Calculated properties

Calculations on Ir(acac)(CO)2/CH3CH2I thermal ALD of Ir on Ir(111) with an additional H2 pulse after the CH3CH2I step of each cycle (doses: 10 Pa for 2 s then 100 Pa for 10 s then 100 Pa for 10 s, with 5 s purges, acac: acetylacetonate) with a mean-field microkinetic model on rev-vdW-DF2 (worse than guessing on published processes) (remark: this model missed its lab check; the model has no sink for the precursor's carbon, so any that stays limits growth; by-products leave only because the model's crowding weakens their binding; unlimited, CVD-like growth from an endless supply of gas, with solid C favoured) yield a net Ir growth per cycle (400 °C) of 11 atoms/nm².

Calculations on thermal ALD of IrSi on Si-terminated IrSi(011) (axes b < a < c) from Ir(acac)3, then SiHCl3, then H2 (doses: 10 Pa for 2 s then 100 Pa for 10 s then 100 Pa for 10 s, with 5 s purges, acac: acetylacetonate) with a mean-field microkinetic model on optB88-vdW//rev-vdW-DF2 (worse than guessing on published processes) (remark: this model missed its lab check; growth from the precursor alone may be false; the model has no sink for the precursor's carbon, so any that stays limits growth; some by-products' volatility is assumed; unlimited, CVD-like growth from an endless supply of gas, off the film's composition, with solid SiO2 favoured) yield a net Ir growth per cycle (400 °C) of 6.6 atoms/nm² and a net Si growth per cycle (400 °C) of 3.2 atoms/nm².